First-principles data

V3Ti (0 0 1) (P4/nmm, #129); the study of adsorption in HSE06+D4 (starting from r2SCAN's structures); adsorption energy ΔE_H calculated with HSE06+D4 -1.02 eV
La16Al13 (P-62m); r²SCAN; calculated band gap 0.00 eV